Mg4In3Ga2 [C2/m] by vdW-DF-C09 (remark: doubtful: it includes the strain energy of another functional's geometry) → formation energy -0.09 eV atom⁻¹
VPd3 [Pm-3m] by optB86b-vdW (remark: doubtful: it includes the strain energy of another functional's geometry) → formation energy -0.23 eV atom⁻¹
KCaAs [P4/nmm] by HSE06 hybrid DFT → formation energy -0.95 eV atom⁻¹
W3S5Te [Cm] by vdW-DF (remark: doubtful: it includes the strain energy of another functional's geometry) → formation energy -0.71 eV atom⁻¹
YRh2Ga2 [P4/nmm] by BLYP (remark: doubtful: it includes the strain energy of another functional's geometry) → formation energy -0.76 eV atom⁻¹
Na3LaCl6 [R-3] by DFT (PBEsol) → formation energy -2.06 eV atom⁻¹
MnCo2Fe3 [P-3m1] by DFT-LDA → formation energy 0.10 eV atom⁻¹
SrZn2 [P63/mmc] by HSE06 hybrid DFT (remark: doubtful: it includes the strain energy of another functional's geometry) → formation energy -0.14 eV atom⁻¹
HfTiCu [P4/mmm] by HSE06 hybrid DFT (remark: doubtful: it includes the strain energy of another functional's geometry) → formation energy -0.09 eV atom⁻¹
AuBiAs [P213] by r2SCAN meta-GGA → formation energy 0.00 eV atom⁻¹
Zr8Ni2AlGa [P422] by r2SCAN meta-GGA → formation energy -0.36 eV atom⁻¹
IrIn2 [Fm-3m] by DFT-LDA (remark: doubtful: it includes the strain energy of another functional's geometry) → formation energy -0.18 eV atom⁻¹
CsNaPH [P3m1] by MACE-MPA-0 (machine-learned potential) → formation energy -0.36 eV atom⁻¹
BiAs3Se3O4 [Amm2] by r²SCAN+rVV10 (remark: doubtful: it includes the strain energy of another functional's geometry) → formation energy -0.54 eV atom⁻¹
Mg3SiO [Imma] by HSE06 hybrid DFT (remark: doubtful: it includes the strain energy of another functional's geometry) → formation energy -1.06 eV atom⁻¹
Ca2Ir2InSn3 [Cm] by DFT (PBEsol) → formation energy -0.58 eV atom⁻¹
Sc2Sb2SeS5 [Pm] by rVV10 → formation energy -1.16 eV atom⁻¹
HfNb2Sb [Cmcm] by DFT (PBEsol) → formation energy -0.31 eV atom⁻¹
SnGeSi4C4 [Cm] by rMS-RPBEl (remark: doubtful: it includes the strain energy of another functional's geometry) → formation energy 0.19 eV atom⁻¹
Li2Al2SeTe3 [C2] by MACE-MPA-0+D3(BJ) (machine-learned potential) → formation energy -0.77 eV atom⁻¹
MnRh6In5 [Cmmm] by BEEF-vdW (remark: doubtful: it includes the strain energy of another functional's geometry) → formation energy -0.39 eV atom⁻¹
Cd2Zn2S3Se [Cm] by DFT (PBEsol) → formation energy -0.69 eV atom⁻¹
NbIr2Rh [P4/mmm] by DFT-LDA (remark: doubtful: it includes the strain energy of another functional's geometry) → formation energy -0.61 eV atom⁻¹
Li2SiS3 [Cmc21] by HSE06 hybrid DFT (remark: doubtful: it includes the strain energy of another functional's geometry) → formation energy -1.15 eV atom⁻¹
ordered Ta0.5Nb0.5N [P-6m2] by DFT (PBEsol) → formation energy -1.37 eV atom⁻¹
Na2UO4 [Pbam] by MS0 (remark: doubtful: it includes the strain energy of another functional's geometry) → formation energy -2.73 eV atom⁻¹ [experiment: formation enthalpy = -1897.7 kJ/mol (α, 298 K, recommended average of five determinations, solution calorimetry)]
LaAu3As2 [P-1] by r2SCAN meta-GGA (remark: doubtful: it includes the strain energy of another functional's geometry) → formation energy -0.56 eV atom⁻¹
TiRuIrAl [F-43m] by MACE-MPA-0 (machine-learned potential) → formation energy -0.94 eV atom⁻¹
Cs3ClBr2 [P-3m1] by PBEsol+D3(BJ) (remark: doubtful: it includes the strain energy of another functional's geometry) → formation energy -2.24 eV atom⁻¹
Cs2UI5Br [I4mm] by r2SCAN meta-GGA → formation energy -1.71 eV atom⁻¹
Mo4Rh5Zn [P4/mmm] by HSE06 hybrid DFT (remark: doubtful: it includes the strain energy of another functional's geometry) → formation energy -0.30 eV atom⁻¹
Mg4SnSe5 [Imm2] by PET-OMat-S (machine-learned potential) → formation energy -1.02 eV atom⁻¹